Computed values

amorphous In-Ga oxide (In:Ga = 2:1), In atom (neighbours O at 2.06, 2.10, 2.16 and 2.16 Å; nearest metal In at 3.18 Å; 2.01 Å from the defect) at an O vacancy (charge +1; the missing O was bonded to 2 In and 1 Ga; nearest metals In at 2.0 Å, Ga at 2.0 Å, In at 2.0 Å, In at 3.5 Å and In at 3.9 Å) by LAK on r2SCAN geometries (remark: not checked against measurements; a learned potential made the glass; the structure isn't a minimum in HSE06; it may ionize in a larger cell; the isotropic part lacks core polarization; this form is never the stable one in HSE06) => isotropic hyperfine constant A_iso of ¹¹⁵In 1573 MHz, principal ¹¹⁵In hyperfine coupling constant of least magnitude 1528 MHz, intermediate-magnitude principal value of the ¹¹⁵In hyperfine tensor 1533 MHz, A_max(¹¹⁵In) (hyperfine principal value of largest magnitude) 1659 MHz
a-InGaZnO (In:Ga:Zn = 2:1:3), In atom (neighbours O at 2.06, 2.07, 2.12, 2.28 and 2.51 Å; nearest metal Ga at 2.90 Å; 4.53 Å from the defect) at an O vacancy with one H 2.9 Å away (charge 0; as H on metal; the missing O was bonded to 3 In; the metals nearest to the vacant site are In at 2.1 Å, In at 2.5 Å, In at 2.6 Å, Ga at 2.7 Å and Ga at 3.1 Å) by HSE06 on r2SCAN geometries (remark: not checked against measurements; a learned potential made the glass; the structure isn't a minimum in HSE06; it may ionize in a larger cell; this method's Ga and In couplings were 30 to 70% too small in two measured radicals; the isotropic part lacks core polarization; this form is never the stable one in HSE06) => isotropic hyperfine constant A_iso of ¹¹⁵In 59.3 MHz, principal ¹¹⁵In hyperfine coupling constant of least magnitude 58.6 MHz, intermediate-magnitude principal value of the ¹¹⁵In hyperfine tensor 58.7 MHz, A_max(¹¹⁵In) (hyperfine principal value of largest magnitude) 60.6 MHz
a-InGaZnO (In:Ga:Zn = 1:4:1), In atom (neighbours O at 2.07, 2.09, 2.16, 2.20 and 2.38 Å; nearest metal Ga at 3.03 Å; 4.32 Å from the defect) at an O vacancy holding one H (charge 0; as H on metal; the missing O was bonded to 1 In and 2 Ga; nearest metals Ga at 1.7 Å, Ga at 2.1 Å, In at 3.0 Å, Ga at 3.2 Å and Ga at 3.3 Å) by HSE06 on r2SCAN geometries (remark: not checked against measurements; a learned potential made the glass; it may ionize in a larger cell; this method's Ga and In couplings were 30 to 70% too small in two measured radicals; the isotropic part lacks core polarization; this form is never the stable one in HSE06) => isotropic hyperfine constant A_iso of ¹¹⁵In 99.0 MHz, principal ¹¹⁵In hyperfine coupling constant of least magnitude 96.0 MHz, intermediate-magnitude principal value of the ¹¹⁵In hyperfine tensor 98.0 MHz, A_max(¹¹⁵In) (hyperfine principal value of largest magnitude) 103 MHz
a-InGaZnO (In:Ga:Zn = 1:1:2), In atom (neighbours O at 2.02, 2.03, 2.09 and 2.13 Å; nearest metal Zn at 3.19 Å; 5.48 Å from the defect) at an O vacancy with one H 3.4 Å away (charge 0; as H on metal; the missing O was bonded to 1 Ga and 3 Zn; the metals nearest to the vacant site are Zn at 1.8 Å, Ga at 1.8 Å, Zn at 2.9 Å, Zn at 3.4 Å and Zn at 3.4 Å) by r²SCAN (remark: not checked against measurements; a learned potential made the glass; this method's Ga and In couplings were 30 to 70% too small in two measured radicals; the isotropic part lacks core polarization; this form is never the stable one in HSE06) => isotropic hyperfine constant A_iso of ¹¹⁵In 44.4 MHz, principal ¹¹⁵In hyperfine coupling constant of least magnitude 42.6 MHz, intermediate-magnitude principal value of the ¹¹⁵In hyperfine tensor 42.9 MHz, A_max(¹¹⁵In) (hyperfine principal value of largest magnitude) 47.9 MHz
amorphous In-Ga-Zn oxide (In:Ga:Zn = 1:2:1), In atom (neighbours O at 2.04, 2.05, 2.24, 2.28 and 2.56 Å; H at 1.97 Å; nearest metal Zn at 3.03 Å; 1.97 Å from the defect) at an O vacancy holding one H (charge 0; as H on metal; the missing O was bonded to 1 In, 2 Ga and 1 Zn; nearest metals Ga at 1.8 Å, In at 1.9 Å, Zn at 2.6 Å, Ga at 2.6 Å and In at 3.6 Å) by HSE06 on r2SCAN geometries (remark: not checked against measurements; a learned potential made the glass; this method's Ga and In couplings were 30 to 70% too small in two measured radicals; the isotropic part lacks core polarization; this form is never the stable one in HSE06) => isotropic hyperfine constant A_iso of ¹¹⁵In 74.6 MHz, principal ¹¹⁵In hyperfine coupling constant of least magnitude 61.9 MHz, intermediate-magnitude principal value of the ¹¹⁵In hyperfine tensor 64.1 MHz, A_max(¹¹⁵In) (hyperfine principal value of largest magnitude) 97.8 MHz